When monoclinic H₂Mg₃NaO₁₂P₃ [C2/c] is calculated with DFT (r2SCAN), the m_e* (DOS) is 0.47 m₀, the effective density of states at the conduction band edge at room temperature is 8.2e+18 cm⁻³, the energy separation between the two lowest conduction bands is 2.24 eV, the m_h* is 23 m₀, the density-of-states mass m_d* for holes is 22 m₀ and the valence-band effective DOS at room temperature is 2.5e+21 cm⁻³.
When triclinic CuS₂O₆F₂ (copper(II) fluorosulfate) [P1̄] is calculated with r2SCAN+U+rVV10, the V_zz at the Cu nucleus is -24.9 ×10²¹ V/m², the EFG asymmetry parameter η at the Cu site is 0.02, the unsigned quadrupole coupling constant (QCC) of Cu is 133 MHz, the maximum copper nuclear quadrupole resonance (NQR) frequency is 66.3 MHz, the V_zz at the S nucleus is 7.81 ×10²¹ V/m² and the EFG asymmetry parameter η at the S site is 0.31.
When Ba2Zn2P3 [C2/m] is calculated with r2SCAN+rVV10, the dE_g/dP is -16.5 meV/GPa, the calculated V(dE_g/dV) is 0.88 eV, the calculated V(∂E_g^dir/∂V) is 0.69 eV and the bulk modulus −V(∂P/∂V) is 53.1 GPa.
When orthorhombic Na₃PtSb₂ [Immm] is calculated with r2SCAN+rVV10, the imaginary part of the interband dielectric function at 0.5 eV is 3.7, the imaginary part of the interband dielectric function at 0.75 eV is 2.8, the imaginary part of the interband dielectric function at 1 eV is 1.7, the imaginary part of the interband dielectric function at 1.25 eV is 2.7, the imaginary part of the interband dielectric function at 1.5 eV is 9.4 and the imaginary part of the interband dielectric function at 2 eV is 9.5.
When trigonal Ga₂SSe [P3̄m1] is calculated with r2SCAN+rVV10, the modulus of elasticity in shear is 21.3 GPa, the modulus of elasticity in tension is 52.9 GPa, the negative ratio of transverse to axial strain is 0.24, the density is 4.51 g cm⁻³, the bulk modulus −V(∂P/∂V) is 28.3 GPa and the A_U is 3.5.
When orthorhombic Cu₂MgS₂Se₂Si [Fmm2] is calculated with DFT (r2SCAN), the electron m* (∥ a) is 0.24 m₀, the electron effective mass along b is 0.25 m₀ and the effective electron mass in the c direction is 0.26 m₀.
When monoclinic AcKSe₄Sr₂ [P2/m] is calculated with r2SCAN+rVV10 shifted to the HSE06 gap, the calculated absorption edge offset above E_g is 0.88 eV, the threshold energy for direct absorption of 10 per micrometer is 3.51 eV, the direct optical absorption coefficient α at λ = 589 nm is 0.00 per μm and the photovoltaic efficiency limit of a 0.5 μm film from direct optical transitions is 4.0 %.
When tetragonal Al₂FeIr₂MnV₂ [P4̄m2] is calculated with DFT (r2SCAN), the B_0 is 228 GPa.
When the 119Sn Mössbauer effect in tetragonal CoMgSn₄ [P4/mmm] is calculated with DFT (r2SCAN), the δ(Sn) relative to CaSnO₃ or SnO₂ is 2.20 mm/s, the Mössbauer quadrupole splitting of tin is -1.17 mm/s, the V_zz at the Sn nucleus is 14.0 ×10²¹ V/m² and the EFG asymmetry parameter η at the Sn site is 0.16.
We ran DFT (r2SCAN) on orthorhombic CuGa₄RuSc₂ [Amm2] and found that its Ga 4s orbital occupancy per atom is 1.1, its gallium 4s band centre (filled states only, Fermi level at zero) is -6.78 eV, its Ga 4p orbital occupancy per atom is 2.4 and its gallium 4p band centre (filled states only, Fermi level at zero) is -3.16 eV.
We ran DFT (r2SCAN) on rhombohedral Pd₃Sc₂Sn₂ [R3m] and found that its real permittivity ε′ at 633 nm is 2.8 and its absorptive part ε_2 of the complex permittivity for 633 nm light is 20.
We ran DFT (r2SCAN) on orthorhombic AsCaO₅Sb [P2₁2₁2₁] and found that its Sb 5s orbital occupancy per atom is 1.5, its DOS-weighted average of E − E_VBM over occupied Sb 5s states is -5.47 eV, its Sb 5p orbital occupancy per atom is 1.5, its DOS-weighted average of E − E_VBM over occupied Sb 5p states is -3.33 eV, its As 4s orbital occupancy per atom is 0.5 and its DOS-weighted average of E − E_VBM over occupied As 4s states is -9.15 eV.
We ran DFT (r2SCAN) on orthorhombic CoNbZr [Fddd] and found that its bare Drude plasma energy is 2.79 eV, its lowest principal unscreened plasma frequency is 2.45 eV, its lowest volume plasmon energy E_p is 10.23 eV, its quasi-static Q_LSPR (−ε_1/ε_2) at 633 nm is 0.15, its total solar absorptance of an opaque surface is 35 % and its luminous transmittance of a 10 nm thick film is 17 %.
We ran DFT (r2SCAN) on orthorhombic CaO₆Ru₂ [Pnma] and found that its atomic volume is 11.6 A^3/atom.
When trigonal AlGeHSr [P3m1] is calculated with hybrid DFT (HSE06), the calculated bandgap energy is 1.22 eV.
We ran DFT (r2SCAN) on cubic Rh₃Sb₄U₃ [I4̄3d] and found that its average Bader volume of U is 21.4 Å^3, its average Bader volume of Rh is 20.0 Å^3 and its average Bader volume of Sb is 25.5 Å^3.
When hexagonal GaInO₇Zn₄ [P6₃/mmc] is calculated with DFT (r2SCAN), the Zn 3d orbital occupancy per atom is 9.9, the DOS-weighted average of E − E_VBM over occupied Zn 3d states is -4.37 eV, the In 5s orbital occupancy per atom is 0.5, the DOS-weighted average of E − E_VBM over occupied In 5s states is -4.90 eV, the In 5p orbital occupancy per atom is 0.7 and the DOS-weighted average of E − E_VBM over occupied In 5p states is -3.29 eV.
When CeRuSnH2 [P63/mmc] is calculated with DFT (r2SCAN), the electronic density of states N(E_F) with SO coupling is 0.49 per eV per atom.
We ran DFT (r2SCAN) on tetragonal CdLa₂O₂Se₂ [P4₂/nmc] and found that its atomic volume is 22.3 A^3/atom.
When triclinic C₁₀H₉Cl₂NO₃ [P1̄] is calculated with r2SCAN+rVV10, the average Bader volume of C is 8.6 Å^3, the average Bader volume of H is 5.2 Å^3, the average Bader volume of O is 17.2 Å^3, the average Bader volume of N is 14.2 Å^3 and the average Bader volume of Cl is 29.3 Å^3.
When tetragonal EuPt₂Si₂ [I4/mmm] is calculated with DFT (r2SCAN), the average partial charge on europium by Bader partitioning is 1.43 e, the average partial charge on platinum by Bader partitioning is -1.25 e and the average partial charge on silicon by Bader partitioning is 0.53 e.
We ran r2SCAN with spin–orbit coupling on monoclinic C₃H₄N₆O [P2₁/c] and found that its spin splitting of the valence band is 0.00 meV, its valence-band spin-splitting strength α_v is 0.00 eV Å, its spin splitting Δ_CB is 0.00 meV and its spin-splitting strength α in the conduction band is 0.00 eV Å.
We ran DFT (r2SCAN) on Y2Pd3Ga4Al [P-4m2] and found that its real permittivity ε′ at 633 nm is -9.0 and its absorptive part ε_2 of the complex permittivity for 633 nm light is 13.
When tetragonal HfNV [P4/nmm] is calculated with DFT (r2SCAN), the elastic stiffness constant C11 is 440 GPa, the elastic stiffness constant C12 is 162 GPa, the elastic stiffness constant C13 is 143 GPa, the elastic stiffness constant C33 is 445 GPa, the elastic stiffness constant C44 is 150 GPa and the elastic stiffness constant C66 is 201 GPa.